Sb2TeSe2 (No. 12) by r2SCAN+rVV10 → magnetic moment 0.00 μB/atom
CdGa4Sb4Se (No. 160) by r2SCAN+rVV10 → magnetic moment 0.00 μB/atom
Y2Zr3Si4 (No. 92) by r²SCAN → magnetic moment 0.00 μB/atom
NiBe2 (No. 70) by r²SCAN → magnetic moment 0.00 μB/atom
La2AgZn3 (No. 69) by r²SCAN → magnetic moment 0.00 μB/atom
Ba3ZnTa2O9 (No. 164) by r2SCANh → magnetic moment 0.00 μB/atom
EuGd2Te4 (No. 62) by r²SCAN (remark: the magnetic order is undecided) → magnetic moment 0.00 μB/atom
Hf2SnC MAX phase by r²SCAN → magnetic moment 0.00 μB/atom
RbCu4Se3 (No. 123) by PBEsol → magnetic moment 0.00 μB/atom
Mg4SiS6 (No. 9) by r²SCAN → magnetic moment 0.00 μB/atom
CsAlO2 (No. 227) by r²SCAN → magnetic moment 0.00 μB/atom
ZrTi3N4 (No. 65) by r²SCAN → magnetic moment 0.00 μB/atom
BiSiTe3 (No. 162) by vdW-DF-cx → magnetic moment 0.00 μB/atom
Ba2YCu2CoO7 (No. 47) by r²SCAN → magnetic moment 0.00 μB/atom
Ca5Ge3O11 (No. 2) by r2SCANh → magnetic moment 0.00 μB/atom
Hf6In2N (No. 164) by r²SCAN (remark: the magnetic order is undecided) → magnetic moment 0.14 μB/atom